Computed values

We ran DFT-r2SCAN on Mg4Zn2In (space group R-3m) and found that its mean Bader charge on magnesium atoms is 1.43 e, its mean Bader charge on zinc atoms is -2.14 e and its mean Bader charge on indium atoms is -1.44 e.